DFT results

formula	space group	system	theory	result
cadmium zirconate (CdZrO$_3$)	R3c	-	MACE-MPA-0 (machine-learned potential)	c$_{44}$ 60.00 GPa; Poisson's ratio ν$_H$ in the Hill approximation 0.335; isotropic aggregate V$_P$ 6.211 km s⁻¹; isotropic aggregate V$_S$ 3.096 km s⁻¹; Θ$_D$ (elastic) 434.2 K
NiFe	R-3m	(11-20) surface, 3.7 Å film	DFT-PBEsol	net magnetization 1.77 μB/atom
C$_2$NTa$_6$	P312	(11$\bar{2}$0) face, film 10.8 angstroms in thickness	DFT-PBE	average nearest-neighbor distance 2.120 Å; vertical distance between the film's topmost and bottommost nuclei 9.458 Å; shortest interatomic distance 2.026 Å
K4IBr2Cl	I4/mmm	-	DFT-r2SCAN	CBM effective mass 0.35 m0